DFT results

zirconium selenide (ZrSe2) [P-3m1] by rev-vdW-DF2 => atomic volume 25.1 Å3/atom
Pt3Cd3Ga2 [Pmm2] by PBE => lattice parameter along the a axis 4.162 Å, b 7.327 Å, lattice parameter c 4.895 Å, ρ 11.81 g/cm3, mean nearest-neighbor separation 2.623 Å